Computed values

r2SCAN meta-GGA predicts that Ga5P3Sb2 [I-4m2] has a directional harmonic mean hole mass ⟨1/m_h*⟩⁻¹ of 0.143 m_0, a Voigt–Reuss–Hill shear modulus of 44.80 GPa, a VRH-averaged elastic modulus E of 110.8 GPa, a stiffness matrix element C11 of 139.4 GPa and a stiffness matrix element C12 of 21.91 GPa.